{"compound": "antiparallel bilayer of Bi2Se3 on InSe with its upper layer shifted 7/12 of the cell's long diagonal from AbbA AcBaC stacking", "system": "sites lettered from the bottom, anions in capitals, strained to a common lattice, AbbA BaCbA is at 1/3", "method": "r2SCAN+rVV10", "remark": "not checked against measurements", "energy relative to AbbA BaCbA stacking [meV per unit cell]": 7.36, "perpendicular distance between facing atomic planes of neighbouring layers [Å]": 3.064, "electrostatic potential jump from the vacuum below to the vacuum above [mV]": -3.7}